compound, functional, remark, κ at 300 K in the Allen-Feldman model [W/mK], D_th at 300 K [mm²/s]
a-Si26.4Ga8.3O65.3, r2SCAN+rVV10, a learned potential made the glass; this method failed its lab check; its conductivities tend to be low, 0.758, 0.424
a-Sn26.8In5.8Si1.7O65.7, r2SCAN+rVV10, a learned potential made the glass; this method failed its lab check; its conductivities tend to be low, 0.774, 0.320
amorphous Sn54Hf26Si12W8 oxide, r2SCAN+rVV10, a learned potential made the glass; this method failed its lab check; its conductivities tend to be low, 0.674, 0.291
"a-Si–O–Pb (17.7 at.% Si, 58.9 at.% O and 23.4 at.% Pb)", r2SCAN+rVV10, a learned potential made the glass; this method failed its lab check; its conductivities tend to be low, 0.391, 0.217
a-GeSbTeSe (atomic ratio Ge:Sb:Te:Se = 21:10:9:60), r2SCAN+rVV10, a learned potential made the glass; this method failed its lab check; its conductivities tend to be low, 0.134, 0.107
a-Si33.7La4.1Al2.8O22.6N36.8, r2SCAN+rVV10, a learned potential made the glass; this method failed its lab check; its conductivities tend to be low, 1.04, 0.515
a-Ta14.2Zr10.6Al7.4O67.8, r2SCAN+rVV10, a learned potential made the glass; this method failed its lab check; its conductivities tend to be low, 0.822, 0.348
a-Al29.6La14.6O34.6N21.2, r2SCAN+rVV10, a learned potential made the glass; this method failed its lab check; its conductivities tend to be low, 0.849, 0.393
amorphous Al73Si27 oxide, r2SCAN+rVV10, a learned potential made the glass; this method failed its lab check; its conductivities tend to be low, 1.23, 0.547
a-Hf14.9Zr10.8Al5.4Ta2.7O66.2, r2SCAN+rVV10, a learned potential made the glass; this method failed its lab check; its conductivities tend to be low, 0.875, 0.348
a-SiTeSe (atomic ratio Si:Te:Se = 31:5:64), r2SCAN+rVV10, a learned potential made the glass; this method failed its lab check; its conductivities tend to be low, 0.148, 0.129
amorphous Hf60Al40 oxynitride with 41% N, r2SCAN+rVV10, a learned potential made the glass; this method failed its lab check; its conductivities tend to be low, 0.779, 0.320